{"compound": "PbSb2O6", "space_group": "P-31m", "method": "MACE-MPA-0 (machine-learned potential)", "bulk modulus [GPa]": 88}
{"compound": "KNa3H4", "space_group": "Pm-3m", "method": "PBEsol", "bulk modulus [GPa]": 21}
{"compound": "HfGeSi4N8", "space_group": "I-4", "method": "PET-OMat-S (machine-learned potential)", "bulk modulus [GPa]": 211}
{"compound": "Mg4Sn2SiGeN8", "space_group": "P1", "method": "PBEsol", "bulk modulus [GPa]": 144}